| formula | symmetry | system | functional | remark | substitution energy [eV] |
|---|---|---|---|---|---|
| Cd₂MgS₃ | P3m1, #156 | Ga atom occupying a Cd lattice site (site 4 of 4), site fraction 1/12 | PBEsol+D3(BJ) | doubtful: it includes the strain energy of another functional's geometry | 0.8 |
| Al₂Ir₃Mn | P4/mmm, #123 | Ga atom occupying an Al lattice site, site fraction 1/8 | r2SCAN | - | 1.2 |
| Mg3Pd4Sb | R-3m | Ga substituting for Sb, 1 in 4 | PBEsol | - | -0.3 |
| ZnPbSeTe | - | In atom occupying a Pb lattice site in a sheet, site fraction 1/9 | PBEsol | - | 0.2 |
| Cu₄RbSe₃ | P4/mmm, #123 | Cd atom occupying a Cu lattice site, site fraction 1/16 | LDA | doubtful: it includes the strain energy of another functional's geometry | -0.2 |
| FePSe | P2₁/c, #14 | Si atom occupying a P lattice site, site fraction 1/12 | PBEsol | - | 0.8 |
| Ti₃NbO₈ | Cm, #8 | N atom occupying an O lattice site (site 3 of 8), site fraction 1/24 | HSE06 | doubtful: it includes the strain energy of another functional's geometry | 2.3 |
| cubic rubidium cadmium fluoride | - | Ga atom occupying a Cd lattice site, site fraction 1/7 | WC | doubtful: it includes the strain energy of another functional's geometry | -0.3 |